DFT results

HSE06 predicts that RbAuBr₃ in C2/m, #12 has a computed band gap of 0.85 eV.

r2SCAN predicts that spinel ZnGa2O4 in Fd-3m has a mean energy of the longitudinal polar phonons of 78 meV.